Calculated properties

[r2SCAN] InPd (No. 221), Ca-for-Pd substitution, 1/16 substitution: DOS near E_F (about ±0.4 eV) = 0.351 states/eV per atom
[mBEEF] Al6FeCr4 (No. 71) (remark: not the ground state): DOS near E_F (about ±0.4 eV) = 0.407 states/eV per atom, spin polarization ratio near the Fermi energy = -14.86 %, maximum local spin moment = 3.125 Bohr magnetons
[PBEsol] ZnIrSrO5 (No. 15): DOS near E_F (about ±0.4 eV) = 0.605 states/eV per atom, spin polarization ratio near the Fermi energy = -4.80 %, maximum local spin moment = 0.549 Bohr magnetons
[r²SCAN+rVV10] Sc4Y2Ge3O2 (No. 139): DOS near E_F (about ±0.4 eV) = 0.484 states/eV per atom
[PBEsol] Al5Cu7Ti (No. 5), Si-for-Al substitution (next to 6 Cu), 1/10 substitution: DOS near E_F (about ±0.4 eV) = 0.361 states/eV per atom
[HSE06] Al3CoRu2 (No. 123), neutral missing Ru atom, 24-atom supercell: DOS near E_F (about ±0.4 eV) = 0.336 states/eV per atom
[PBEsol] Ti4ZrHfN6 (No. 156), neutral native N interstitial, 48-atom supercell: DOS near E_F (about ±0.4 eV) = 0.364 states/eV per atom
[r2SCAN] Ag6SrBa2 (No. 162), neutral C interstitial, 27-atom supercell: DOS near E_F (about ±0.4 eV) = 0.403 states/eV per atom
[LDA (VWN)] Al3Ru2 (No. 139), Ag-for-Ru substitution, 1/10 substitution: DOS near E_F (about ±0.4 eV) = 0.266 states/eV per atom
[MVS] MnZn6Ga6 (C2/m): DOS near E_F (about ±0.4 eV) = 0.346 states/eV per atom, spin polarization ratio near the Fermi energy = -21.06 %, maximum local spin moment = 3.210 Bohr magnetons
[BEEF-vdW] Ga2Ag7Au2 (No. 12): DOS near E_F (about ±0.4 eV) = 0.272 states/eV per atom
[MS2] vanadium digermanide (VGe2) (No. 69): DOS near E_F (about ±0.4 eV) = 0.469 states/eV per atom
[HSE06] Al2ZnPtY (No. 107), neutral H interstitial, 25-atom supercell: DOS near E_F (about ±0.4 eV) = 0.388 states/eV per atom
[MS-B86bl] Pt3Hf2Mg2 (No. 166), Zr-for-Hf substitution, 1/8 substitution: DOS near E_F (about ±0.4 eV) = 0.452 states/eV per atom
[optB88-vdW] Sc3SiC (No. 221), neutral missing C atom, 35-atom supercell: DOS near E_F (about ±0.4 eV) = 0.602 states/eV per atom
[WC] CsCl-type AlIr, W-for-Ir substitution, 1/16 substitution (remark: doubtful: a missing or small moment may come from starting with too little spin, or none): DOS near E_F (about ±0.4 eV) = 0.268 states/eV per atom